Compound & Case & Functional & Remark & Result \\
\hline
amorphous SiO$_{2}$ with a surface OH concentration of 4.1 per nm² & reaction O-H* + O-SiF3* → (O)2SiF2* + HF (later ligand exchange; following O-H* + SiF4 → O-SiF3* + HF; the grafted Si is bonded to one O of the surface), 1.45 nm² supercell & transition-state theory on ωB97M-V//r2SCAN+rVV10 & r2SCAN+rVV10 missed its lab check on barriers; a higher saddle may lie on the way; one patch of a glass that a learned potential made & log10 of the rate constant of crossing the barrier in s⁻¹ (100 °C) -1.8; log10 of the rate constant of crossing the barrier in s⁻¹ (200 °C) 0.9; log10 of the rate constant of crossing the barrier in s⁻¹ (300 °C) 2.6; log10 of the rate constant of crossing the barrier in s⁻¹ (400 °C) 3.8 \\
amorphous Si3N4 with 4.3 NH2 and 4.3 NH per nm² & etch step (*N)2SiF2 + HCl(g) → (*N)SiClF2 + *NH (HCl breaking the Si-N back bond; once the site has reacted with 1 HF), at the Si that starts bonded to F at 1.59, F at 1.61, N at 1.73 and N at 1.75 Å, whose 1.73 Å bond breaks, 1.16 nm² cell & transition-state theory on RPBE//r2SCAN+rVV10 & r2SCAN+rVV10 missed its lab check on barriers; a higher saddle may lie on the way; a proton is already shared or passed in the adsorbed state; its edge-sharing tetrahedra may be unusually reactive; one patch of a glass that a learned potential made; one site of one small amorphous model; the surface is metastable, as it has a lower form & log10 of the rate constant of crossing the barrier in s⁻¹ (from the adsorbed state, 25 °C) -18.5; log10 of the rate constant of crossing the barrier in s⁻¹ (from the adsorbed state, 250 °C) -5.4 \\